First-principles data

We ran DFT (PBE) on In₂GaAlO₆ (R3) (ε_biax = -1.6% in the (0001) plane) and found that its strain normal to the (0001) plane is 1.352 %.
When wurtzite beryllium selenide (ε_biax = +1.5% in the (0001) plane) is calculated with DFT (PBEsol), the strain normal to the (0001) plane is -0.519 %.
We ran DFT (PBEsol) on InSbNi₂O₆ (R3) (ε_biax = -2% in the (0001) plane) and found that its strain normal to the (0001) plane is 2.359 %.
We ran r2SCAN meta-GGA on Mo₃InTe₃ (P6₃/m) (ε_biax = -1.5% in the (0001) plane) and found that its strain normal to the (0001) plane is 0.367 %.